Computed values

With rSCAN, we obtain for rhombohedral potassium iodate (R3m, #160) (initially R3m) (remark: doubtful: it includes the strain energy of another functional's geometry) an energy relative to the P1 phase of 7.27 meV/atom.
Calculations on In2BSb3 (Imm2, #44) with PBEsol yield a near-Fermi-level density of states (DOS, window half-width ≈ 0.2 eV) of 0.082 states/eV per atom, a Hill-averaged shear modulus G_H of 28.39 GPa, a modulus of elasticity (Hill average) of 72.52 GPa, a Poisson's ratio from the Hill-averaged bulk and shear moduli of 0.277, a Vickers hardness predicted by an empirical model of 4.287 GPa and a longitudinal acoustic velocity (polycrystalline average) of 3.926 km/s.
With PBE, we obtain for HfTiO4 (Pc) (+1% biaxial strain in the (001) plane) a longest center-to-vertex distance in the O coordination polyhedron of 2.186 Å and a strain along the (001) plane normal of -0.979 %.
Calculations on hafnium dioxide (HfO2) (C2/m, #12) (+1.6% biaxial strain parallel to (100), zero out-of-plane strain) with vdW-DF2 (remark: doubtful) yield a directionally averaged hole effective mass (harmonic mean) of 4.591 mₑ.